HSE06 predicts that W3B2 (101) (space group P4/mbm) (7.0 Å film) has an electronic density of states near the Fermi level (within about 0.2 eV) of 0.421 states/eV per atom.

HSE06 predicts that TiBi2 (010) (space group Fddd) (5.1 Å film) has an electronic density of states near the Fermi level (within about 0.2 eV) of 0.489 states/eV per atom.

HSE06 gives the (101) surface of Sc6C2Bi3 (space group I4/mmm) (13.0 Å film) an electronic density of states near the Fermi level (within about 0.2 eV) of 0.368 states/eV per atom.

BEEF-vdW predicts that corundum-type vanadium(III) oxide has an electronic density of states near the Fermi level (within about 0.2 eV) of 0.786 states/eV per atom, a spin polarization near the Fermi level of 96.40 % and a largest atomic spin magnetic moment of 1.887 Bohr magnetons. Experiment gives it an ordered moment of 1.2 μB (for V).

r²SCAN gives La2PdCu (010) (space group Amm2) (3.9 Å film) an electronic density of states near the Fermi level (within about 0.2 eV) of 1.206 states/eV per atom.

optPBE-vdW predicts that the (10-10) surface of Mg3RhPt2 (space group P-3m1) (3.8 Å film) (remark: doubtful) has an electronic density of states near the Fermi level (within about 0.2 eV) of 0.791 states/eV per atom.

WC predicts that ScInAl (11-20) (space group P-6m2) (11.6 Å film) has an electronic density of states near the Fermi level (within about 0.2 eV) of 0.593 states/eV per atom.

r2SCAN+SOC gives ordered Ba0.5Sr0.5Au2 (100) (space group Immm) (7.1 Å film) an electronic density of states near the Fermi level (within about 0.2 eV) of 0.285 states/eV per atom.